We ran r²SCAN on orthorhombic Zr₂Co₂Ga₃Al₇ [Pmm2] and found that its density is 5.23 g/cm³, its energy above competing phases is 15 meV/atom, its cohesive energy is 4.38 eV/atom and its states at Fermi level is 0.29 per eV per atom. We ran HSEsol on cubic AgMg₂₆Se₂₆I [F-43m] and found that its density is 3.43 g/cm³ and its energy above competing phases is 51 meV/atom. We ran HSE06+D3 on monoclinic Mg₇Ga₈SnSe₁₂S₈ [Pm] (no spin) and found that its density is 4.38 g/cm³. We ran r²SCAN on orthorhombic K₂(NO₂)(NO₃) [Pmc2₁] and found that its density is 2.02 g/cm³, its energy above competing phases is 16 meV/atom and its cohesive energy is 3.85 eV/atom. We ran r²SCAN on delafossite CuGaO₂ [R-3m] and found that its density is 6.30 g/cm³, its energy above competing phases is -12 meV/atom and its cohesive energy is 4.61 eV/atom. Measurements on CuGaO2 (R-3m) find a density of 6.034 g/cm³ (X-ray). We ran r²SCAN on orthorhombic NiRu₇B₁₆ [Imm2] and found that its density is 7.34 g/cm³, its energy above competing phases is 47 meV/atom, its cohesive energy is 6.40 eV/atom and its states at Fermi level is 0.26 per eV per atom. When YTh2GeSi4 [Amm2] is calculated with r²SCAN, the density is 7.07 g/cm³, the energy above competing phases is 57 meV/atom, the cohesive energy is 5.48 eV/atom and the states at Fermi level is 0.62 per eV per atom. When tetragonal Y₃Pd₂ [P4/mbm] (no spin) is calculated with r²SCAN, the density is 6.61 g/cm³, the cohesive energy is 4.83 eV/atom and the states at Fermi level is 0.678 per eV per atom. When Li2HgSn2F12 [P312] is calculated with r²SCAN+rVV10, the density is 5.39 g/cm³, the energy above competing phases is 3 meV/atom and the cohesive energy is 3.97 eV/atom. When SrCa(O2)2 [I41/amd] is calculated with r²SCAN+rVV10, the density is 4.16 g/cm³, the energy above competing phases is 69 meV/atom and the cohesive energy is 4.70 eV/atom. When hexagonal HoErOs₄ [P6₃mc] is calculated with r²SCAN+rVV10, the density is 17.36 g/cm³, the energy above competing phases is 1 meV/atom and the states at Fermi level is 1.00 per eV per atom. We ran r²SCAN on Rh15Pt9Sn4 [C2/m] and found that its density is 14.90 g/cm³, its cohesive energy is 5.38 eV/atom and its states at Fermi level is 1.011 per eV per atom. We ran r²SCAN on orthorhombic La₂Ni₃PdSb₄ [Pccm] and found that its density is 8.34 g/cm³, its energy above competing phases is -1 meV/atom, its cohesive energy is 4.42 eV/atom and its states at Fermi level is 0.39 per eV per atom. We ran r²SCAN+rVV10 on rhombohedral CsNi₃In₄ [R-3m] and found that its density is 6.92 g/cm³, its energy above competing phases is 28 meV/atom, its cohesive energy is 3.47 eV/atom and its states at Fermi level is 0.68 per eV per atom. We ran r²SCAN on tetragonal CuMg₂InS₄ [I-42m] and found that its density is 3.36 g/cm³, its energy above competing phases is 28 meV/atom and its cohesive energy is 3.82 eV/atom. When monoclinic AlB₃O₆ [C2/m] is calculated with r²SCAN+rVV10, the density is 2.38 g/cm³, the energy above competing phases is 84 meV/atom and the cohesive energy is 6.66 eV/atom.